Crystal & Space group & System & Functional & Result \\
\hline
D03 Fe$_3$Ga & Fm$\bar{3}$m & treated as non-magnetic & TPSS & density of states within about 0.4 eV of the Fermi level 1.837 states/eV per atom \\
ordered In$_{0.5}$Al$_{0.5}$Sb & Cm & uniaxially strained by +1% along [010] & GGA-PBEsol & lattice constant a 21.98 Å; lattice constant b 4.130 Å; lattice constant c 7.057 Å; density 6.308 g/cm³; mean distance to the nearest neighbour 2.882 Å; shortest distance from Sb to its first shell of neighbours 2.823 Å \\
Ba$_4$Zr$_3$SnO$_{12}$ & P4/mmm & biaxial ε$_∥$ = +1%, (001) plane & GGA-PBEsol & energy relative to the unstrained cell 3.037 meV/atom; mean in-plane stress, positive in tension 3.316 GPa \\
Na3Cl2Br & I4/mmm & +1% biaxial strain in the (110) plane & GGA-PBE & calculated band gap 4.5 eV \\
BaSrHfNbO6 & Pmmm & - & MACE-MPA-0 (machine-learned potential) & bulk modulus 156 GPa \\
PdAgCu2 & P4/mmm & - & GGA-PBEsol & lattice constant a 3.934 Å; lattice constant c 3.485 Å; density 10.51 g/cm³; mean distance to the nearest neighbour 2.628 Å; shortest distance from Cu to its first shell of neighbours 2.628 Å; longest distance from Cu to its first shell of neighbours 2.781 Å \\
Sc3Y2Al3N8 & Cm & -2.4% biaxial strain in the (010) plane, other dimensions held & r²SCAN & calculated smallest direct gap 1.405 eV \\
ordered TiSi$_{0.75}$Ge$_{0.25}$ & P2/m & - & GGA-PBEsol & volume 15 Å³/atom \\
BST50 & I4mm & uniaxially strained by +4.5% along [100] & PET-OMAD-S (machine-learned potential) & volume 12 Å³/atom \\
FeB-type HfSi & Pnma & - & SCAN & density of states within about 0.4 eV of the Fermi level 0.240 states/eV per atom \\
SnGe3Te4 & C2/m & - & MACE-MPA-0 (machine-learned potential) & volume 28 Å³/atom \\
α-iron(III) fluoride & - & - & r²SCAN & magnetic moment 0.0 μB/atom \\
ZrRuN$_2$ & R$\bar{3}$m & shear strain of +1.2% between the [0001] and [1$\bar{1}$00] directions & PET-OMat-S (machine-learned potential) & energy relative to the unstrained cell 0.947 meV/atom; shear stress 2.323 GPa \\
YLuCl$_6$ & - & isolated sheet, biaxial in-plane strain ε = +0.75% & GGA-PBEsol & energy relative to the unstrained cell 0.438 meV/atom; mean in-plane stress, positive in tension 0.190 N/m \\
ordered W$_{0.5}$Mo$_{0.5}$N & P$\bar{6}$m2 & biaxial ε$_∥$ = -2%, (0001) plane & GGA-PBE & strain normal to the (0001) plane 1.388 % \\
WRu3O8 & Pmmm & - & GGA-PBEsol & density of states within about 0.4 eV of the Fermi level 0.737 states/eV per atom \\